DFT results

According to r²SCAN, Au2Ga2Zn (No. 194) has a formation energy from the elements of -0.2 eV atom⁻¹. At the r2SCAN+rVV10 level, Gd3NSe3 (Pnma) shows a maximum magnetic moment on an individual atom of 6.88 μB, a μ0M of 0.00 T and an energy of the lowest non-ferromagnetic order relative to the ferromagnetic state of -4 meV per magnetic atom. At the the RPA on the spins' coupling (on r2SCAN+U's orbitals) level, TiVO4 (C2221) (remark: too small to rank the orders) shows a RPA ferromagnetic stabilization energy of 1 meV per magnetic atom. At the r²SCAN level, Fe2GeRh5 (No. 55) shows a maximum magnetic moment on an individual atom of 3.44 μB, a μ0M of 1.07 T, an abs(P(EF)) of 5 % and an energy of the lowest non-ferromagnetic order relative to the ferromagnetic state of 70.9 meV per magnetic atom. According to r²SCAN, C2CdO6Sr (No. 148) has a shear modulus of 26 GPa and an elastic modulus (E) of 72 GPa. According to r²SCAN, MnNi4 (No. 87) has a total magnetic moment per atom of 1.3 μ_B/atom. In experiments on Ni0.8Mn0.2 (alloy), the saturation moment per atom is 0.43 μB (96 K, at elevated temperature, not extrapolated to 0 K, magnetization). According to r²SCAN, alpha-AlF3 (R-3c) has a shear modulus of 70 GPa and an elastic modulus (E) of 140 GPa. According to r²SCAN, GdGaSn2 (Cmcm) has a shear modulus of 35 GPa and an elastic modulus (E) of 88 GPa.